Computed values

crystal	space group	system	functional	net spin moment [μ_B/atom]
Cd4Mn6TeS3Se6	Pm	spins ferromagnetic	HSE	1.50
Mg4Co2NiZn	R-3m, rhombohedral	-	optB88-vdW+SOC	0.14
Fe3CoPt2	P2/m, monoclinic	-3.6% (010) biaxial strain	TM	1.83
Pt4NiCu3	P4/mmm, tetragonal	-1.5% strain applied along the [100] axis	GGA-PBEsol	0.18